We ran r2SCAN+D4 on C<sub>9</sub>H<sub>3</sub>Br<sub>2</sub>NO<sub>2</sub>S (C2/c, monoclinic) and found that its formation energy from the elements is -0.10 eV per atom.

We ran DFT (PBEsol) on LuWF6 (Fm-3m) and found that its formation energy from the elements is -2.76 eV per atom.

We ran DFT (PBEsol) on RbAu3S2 (C2/m) and found that its formation energy from the elements is -0.28 eV per atom.

When CrB (P63/mmc) is calculated with r2SCAN meta-GGA, the formation energy from the elements is 0.25 eV per atom. Experimentally, CrB (Cmcm) has a formation enthalpy of -75.3 kJ/mol, or -0.39 eV/atom (298.15 K).

When Ta<sub>3</sub>W<sub>2</sub>Mo (Cmmm, orthorhombic) is calculated with DFT (PBEsol), the formation energy from the elements is -0.13 eV per atom.

When Ag<sub>2</sub>ZnSnS<sub>3</sub>Te (Cm, monoclinic) (ordered Cm structure with 50% unlike-atom pairs) is calculated with DFT-LDA (remark: doubtful: it includes the strain energy of another functional's geometry), the formation energy from the elements is -0.29 eV per atom.

We ran r2SCAN meta-GGA on NbCoSi (Imma, orthorhombic) and found that its formation energy from the elements is -0.61 eV per atom.

When Cd<sub>4</sub>Mg<sub>4</sub>Se<sub>7</sub>Te (Pmm2, orthorhombic) is calculated with DFT-LDA (remark: doubtful: it includes the strain energy of another functional's geometry), the formation energy from the elements is -0.81 eV per atom.

We ran MACE-MPA-0+D3(BJ) (machine-learned potential) on LuScTa<sub>2</sub>N<sub>4</sub>O<sub>2</sub> (Fmm2, orthorhombic) and found that its formation energy from the elements is -1.91 eV per atom.

We ran DFT (PBEsol) on Ba4BiTe2I (I4/mmm) and found that its formation energy from the elements is -1.58 eV per atom.

We ran SCAN on Mn3AuN (P-4m2, no. 115) and found that its formation energy from the elements is -0.58 eV per atom.

We ran PET-OMat-S (machine-learned potential) on ZnTiN<sub>2</sub> (Pna2<sub>1</sub>, orthorhombic) and found that its formation energy from the elements is -0.91 eV per atom.

We ran HSE06 hybrid DFT on Fe<sub>6</sub>CSi<sub>2</sub> (P-62m, hexagonal) (ferromagnetic configuration) and found that its formation energy from the elements is 0.04 eV per atom.

When CrNi<sub>2</sub>S<sub>4</sub> (P-1, triclinic) is calculated with SevenNet-0 (machine-learned potential) (remark: not the ground state), the formation energy from the elements is -0.46 eV per atom.

We ran BEEF-vdW on Au<sub>2</sub>Ag<sub>6</sub>As (Immm, orthorhombic) and found that its formation energy from the elements is 0.01 eV per atom.

We ran rVV10 on Nb<sub>2</sub>SnVS<sub>8</sub> (Pmm2, orthorhombic) and found that its formation energy from the elements is -0.80 eV per atom.